First-principles data

crystal & symmetry & theory & remark & result \\
\hline
Ga2Se2Te & Cm, #8 & r²SCAN+D3(BJ) & doubtful & reciprocal of the direction-averaged inverse hole effective mass 0.361 m₀ \\
aluminum vanadate & Fd-3m, #227 & r²SCAN+D3(BJ)-ATM & - & reciprocal of the direction-averaged inverse hole effective mass 1.419 m₀ \\
BaF10La2Sr & C2, #5 & HISS+SOC & doubtful & reciprocal of the direction-averaged inverse hole effective mass 2.344 m₀ \\
Al2Cd4NO4P & Cm, #8 & r2SCAN meta-GGA & - & reciprocal of the direction-averaged inverse hole effective mass 0.905 m₀; max. Γ phonon freq. (computed cell) 744.2 cm-1; energy of mixing ΔE_mix (reference states: Cd2AlNO2 and Cd2AlPO2, both in space group Cmc21) 35.07 meV per atom \\
Ga2O6SbSc & Pcc2, #27 & DFT (PBEsol) & doubtful & reciprocal of the direction-averaged inverse hole effective mass 1.607 m₀ \\
OSb2Sr4 & I4mm, #107 & r2SCAN meta-GGA & - & reciprocal of the direction-averaged inverse hole effective mass 0.323 m₀; Voigt–Reuss–Hill shear modulus 28.34 GPa; E_Hill 69.30 GPa; second-order elastic constant C11 93.11 GPa; second-order elastic constant C12 21.41 GPa \\
Hg2SSe & P1, #1 & SCAN+rVV10 & - & reciprocal of the direction-averaged inverse hole effective mass 1.047 m₀; energy of mixing ΔE_mix (reference states: HgSe and HgS, both in space group P3221) 4.766 meV per atom \\
Ba2GaO6Ta & Fm-3m, #225 & mBEEF & doubtful & reciprocal of the direction-averaged inverse hole effective mass 1.379 m₀ \\
AgF4La & P4/mmm, #123 & DFT-LDA & doubtful & reciprocal of the direction-averaged inverse hole effective mass 5.316 m₀ \\
LaLiOSe & P4/nmm & r²SCAN+D3(BJ) & - & reciprocal of the direction-averaged inverse hole effective mass 0.647 m₀ \\
Li2BaCaP2 & P-3m1 & DFT (PBEsol) & - & reciprocal of the direction-averaged inverse hole effective mass 0.215 m₀; Voigt–Reuss–Hill shear modulus 35.55 GPa; E_Hill 85.52 GPa; second-order elastic constant C11 102.8 GPa; second-order elastic constant C12 21.76 GPa \\
OPt2S5Si2 & Cm, #8 & DFT (PBEsol) & - & reciprocal of the direction-averaged inverse hole effective mass 1.109 m₀ \\